Calculated properties

rVV10 predicts that monoclinic Hf3 Se6 Te2 V1 [#6] has a minimum optical phonon frequency ω_min at the Γ point (imaginary modes negative) of 56.10 cm^-1.